Calculated properties

Crystal & Space group & Theory & Result \\
\hline
CaBaTl2Cl6 & P2_1/c & r2SCAN+rVV10 & V/N 31.1 Å³ per atom \\
Ga2Ni4HfSc & P-6m2 & r²SCAN & 450 nm reflectance 44 %; 550 nm reflectance 43 %; 633 nm reflectance 50 %; 650 nm reflectance 52 % \\
La8SiBi3Te4 & R-3m & r2SCAN+rVV10 & partial DOS of La 5d states at EF per eV and La atom 0.66; partial DOS of La 4f states at EF per eV and La atom 0.11; partial DOS of Si 3p states at EF per eV and Si atom 0.11; partial DOS of Bi 6s states at EF per eV and Bi atom 0.002; partial DOS of Bi 6p states at EF per eV and Bi atom 0.095; partial DOS of Te 5s states at EF per eV and Te atom 0.003 \\
Al7Cu2Sr3 & R-3m & r²SCAN & σ_abs/V for a small spherical nanoparticle in water at λ = 400–700 nm 17 μm²/μm³; σ_abs/V for a small spherical nanoparticle in water at λ = 700–1350 nm 5.0 μm²/μm³ \\
RuMnTaZr & P4mm & r²SCAN & Zr-site Vzz -1.01 ×10²¹ V/m²; Zr-site field-gradient asymmetry parameter 0.00; absolute value of eQV_zz/h at the zirconium nucleus 4.32 MHz; highest NQR transition frequency for Zr 1.30 MHz; Ta-site Vzz -0.59 ×10²¹ V/m²; Ta-site field-gradient asymmetry parameter 0.00 \\
Ti4MoNi3 & Pmmm & r²SCAN & first-neighbor distance r(Ti–Ni) 2.55 angstrom; first-neighbor distance r(Ti–Mo) 2.63 angstrom \\
Ba2YbB2O6Cl & P2_1/m & r²SCAN & K/G 2.28; P-wave velocity VP 4.80 km s⁻¹; transverse speed of sound 2.53 km s⁻¹; mean acoustic wave velocity 2.83 km s⁻¹; θ_Debye 336 K; minimum lattice thermal conductivity 0.87 W/mK \\
LiBaMoN3 & Cmcm & r2SCAN shifted to the HSE06 gap & long-wavelength index of refraction 2.82; ε∞ 7.98; optical constant n at 589 nm 3.21; long-wavelength birefringence 0.391; birefringence Δn at 589 nm 0.520; direct optical absorption onset E_onset at 1 μm⁻¹ 1.69 eV \\